Computed values

Task: estimate the r²SCAN result for an O atom (bonded to 3 In and 1 Zn; 3.96 Å from the defect) at interstitial H (charge +1; as a hydroxyl; nearest metals Zn at 2.4 Å, In at 2.5 Å, Zn at 2.7 Å, In at 2.8 Å and Ga at 2.8 Å) in amorphous In-Ga-Zn oxide (In:Ga:Zn = 3:1:2) (remark: not checked against measurements; a learned potential made the glass; without the cell's charged background, about 0.2 eV higher per unit of positive charge; with the core hole its sign may differ).
Answer: O 1s binding energy shift without final-state effects, relative to the O average in the defect-free film -0.15 eV and initial-state contribution to the O 1s binding energy shift, referenced to the same atom with no defect present 0.01 eV

Task: estimate the r²SCAN result for an O atom (bonded to 2 In and 1 Ga; 3.53 Å from the defect) at an O vacancy holding two H (charge 0; as one H on metal and a hydroxyl; the missing O was bonded to 3 In; nearest metals In at 2.0 Å, In at 2.2 Å, In at 2.3 Å, Zn at 3.0 Å and In at 3.2 Å) in amorphous InGaZnO4 (remark: not checked against measurements; a learned potential made the glass; includes a lasting rearrangement of the glass; with the core hole its sign may differ).
Answer: O 1s binding energy shift without final-state effects, relative to the O average in the defect-free film 0.07 eV and initial-state contribution to the O 1s binding energy shift, referenced to the same atom with no defect present 0.46 eV

Task: estimate the r²SCAN result for an O atom (bonded to 4 In; 3.54 Å from the defect) at interstitial H (charge +1; as a hydroxyl; nearest metals Zn at 2.5 Å, In at 2.8 Å, In at 2.9 Å, In at 3.0 Å and In at 3.0 Å) in amorphous In-Ga-Zn oxide (In:Ga:Zn = 10:1:1) (remark: not checked against measurements; a learned potential made the glass; the structure isn't a minimum in HSE06; includes a lasting rearrangement of the glass; without the cell's charged background, about 0.2 eV higher per unit of positive charge; with the core hole its sign may differ).
Answer: O 1s binding energy shift without final-state effects, relative to the O average in the defect-free film 0.11 eV and initial-state contribution to the O 1s binding energy shift, referenced to the same atom with no defect present 0.15 eV

Task: estimate the r²SCAN result for an O atom (bonded to 3 In; 3.59 Å from the defect) at an O vacancy holding one H (charge +1; as H on metal; the missing O was bonded to 2 In, 1 Ga and 1 Zn; nearest metals Ga at 1.8 Å, Zn at 2.3 Å, In at 2.6 Å, In at 2.9 Å and In at 3.1 Å) in amorphous 3:1:1 indium-gallium-zinc oxide (remark: not checked against measurements; a learned potential made the glass; without the cell's charged background, about 0.2 eV higher per unit of positive charge; with the core hole its sign may differ).
Answer: O 1s binding energy shift without final-state effects, relative to the O average in the defect-free film 0.00 eV and initial-state contribution to the O 1s binding energy shift, referenced to the same atom with no defect present 0.13 eV

Task: estimate the r²SCAN result for an O atom (bonded to 3 In and 2 Ga; 2.93 Å from the defect) at interstitial H (charge +1; as a hydroxyl; nearest metals Ga at 2.6 Å, In at 2.7 Å, In at 2.8 Å, In at 2.8 Å and Ga at 3.1 Å) in amorphous In-Ga oxide (In:Ga = 2:1) (remark: not checked against measurements; a learned potential made the glass; without the cell's charged background, about 0.2 eV higher per unit of positive charge; with the core hole its sign may differ).
Answer: O 1s binding energy shift without final-state effects, relative to the O average in the defect-free film 0.27 eV and initial-state contribution to the O 1s binding energy shift, referenced to the same atom with no defect present 0.15 eV

Task: estimate the r²SCAN result for an O atom (bonded to 1 Ga and 2 Zn; 2.89 Å from the defect) at an O vacancy holding two H (charge +2; as one H on metal and a hydroxyl; the missing O was bonded to 1 Ga and 3 Zn; nearest metals Zn at 1.7 Å, Zn at 2.0 Å, Zn at 2.9 Å, Ga at 3.0 Å and Zn at 3.1 Å) in amorphous oxide of Ga and Zn in the atomic ratio 1:2 (remark: not checked against measurements; a learned potential made the glass; includes a lasting rearrangement of the glass; without the cell's charged background, about 0.2 eV higher per unit of positive charge; with the core hole its sign may differ).
Answer: O 1s binding energy shift without final-state effects, relative to the O average in the defect-free film -0.21 eV and initial-state contribution to the O 1s binding energy shift, referenced to the same atom with no defect present 0.19 eV

Task: estimate the r²SCAN result for an O atom (bonded to 1 Ga and 2 Zn; 2.69 Å from the defect) at an O vacancy (charge 0; the missing O was bonded to 2 Ga and 1 Zn; nearest metals Ga at 1.3 Å, Ga at 1.5 Å, Zn at 2.6 Å, Zn at 3.1 Å and Zn at 3.1 Å) in amorphous oxide of Ga and Zn in the atomic ratio 1:5 (remark: not checked against measurements; a learned potential made the glass; with the core hole its sign may differ).
Answer: O 1s binding energy shift without final-state effects, relative to the O average in the defect-free film 0.16 eV and initial-state contribution to the O 1s binding energy shift, referenced to the same atom with no defect present 0.29 eV

Q: What does r²SCAN give for an O atom (bonded to 2 Ga and 1 Zn; 3.37 Å from the defect) at an O vacancy holding one H (charge -1; as H on metal; the missing O was bonded to 2 Ga and 1 Zn; nearest metals Ga at 1.4 Å, Ga at 2.1 Å, Zn at 2.6 Å, Ga at 2.9 Å and Ga at 3.1 Å) in amorphous 1:2:1 indium-gallium-zinc oxide (remark: not checked against measurements; a learned potential made the glass; it may ionize in a larger cell; metals trap two of the electrons, and in HSE06 such forms are almost never as stable as charge +1; without the cell's charged background, about 0.2 eV higher per unit of positive charge; with the core hole its sign may differ)?
A: The O 1s binding energy shift without final-state effects, relative to the O average in the defect-free film is 0.31 eV and the initial-state contribution to the O 1s binding energy shift, referenced to the same atom with no defect present is 0.05 eV.

Q: What does r²SCAN give for an O atom (bonded to 2 In and 1 Ga; 3.94 Å from the defect) at an O vacancy (charge 0; the missing O was bonded to 3 In; nearest metals In at 1.7 Å, In at 2.0 Å, In at 2.3 Å, Ga at 3.0 Å and Ga at 3.5 Å) in amorphous 3:2:1 indium-gallium-zinc oxide (remark: not checked against measurements; a learned potential made the glass; with the core hole its sign may differ)?
A: The O 1s binding energy shift without final-state effects, relative to the O average in the defect-free film is 0.23 eV and the initial-state contribution to the O 1s binding energy shift, referenced to the same atom with no defect present is 0.14 eV.

Q: What does r²SCAN give for an O atom (bonded to 1 Ga and 2 Zn; 2.74 Å from the defect) at an O vacancy (charge 0; the missing O was bonded to 1 Ga and 2 Zn; nearest metals Ga at 1.5 Å, Zn at 1.6 Å, Zn at 1.8 Å, Zn at 2.9 Å and Zn at 3.8 Å) in amorphous Ga-Zn oxide (Ga:Zn = 1:1) (remark: not checked against measurements; a learned potential made the glass; with the core hole its sign may differ)?
A: The O 1s binding energy shift without final-state effects, relative to the O average in the defect-free film is -0.21 eV and the initial-state contribution to the O 1s binding energy shift, referenced to the same atom with no defect present is 0.19 eV.

Task: estimate the r²SCAN result for an O atom (bonded to 2 In and 1 Ga; 3.57 Å from the defect) at an O vacancy holding one H (charge -1; as H on metal; the missing O was bonded to 3 In; nearest metals In at 1.8 Å, In at 2.3 Å, In at 2.5 Å, Zn at 2.9 Å and Ga at 3.0 Å) in amorphous 2:3:1 indium-gallium-zinc oxide (remark: not checked against measurements; a learned potential made the glass; metals trap two of the electrons, and in HSE06 such forms are almost never as stable as charge +1; without the cell's charged background, about 0.2 eV higher per unit of positive charge; with the core hole its sign may differ).
Answer: O 1s binding energy shift without final-state effects, relative to the O average in the defect-free film -0.28 eV and initial-state contribution to the O 1s binding energy shift, referenced to the same atom with no defect present -0.28 eV

Task: estimate the r²SCAN result for an O atom (bonded to 2 In and 2 Zn; 3.58 Å from the defect) at an O vacancy holding two H (charge +2; as one H on metal and a hydroxyl; the missing O was bonded to 1 In and 3 Zn; nearest metals Zn at 1.9 Å, Zn at 2.0 Å, In at 2.2 Å, Zn at 2.2 Å and Zn at 2.8 Å) in amorphous oxide of In and Zn in the atomic ratio 1:2 (remark: not checked against measurements; a learned potential made the glass; without the cell's charged background, about 0.2 eV higher per unit of positive charge; with the core hole its sign may differ).
Answer: O 1s binding energy shift without final-state effects, relative to the O average in the defect-free film 0.71 eV and initial-state contribution to the O 1s binding energy shift, referenced to the same atom with no defect present -0.13 eV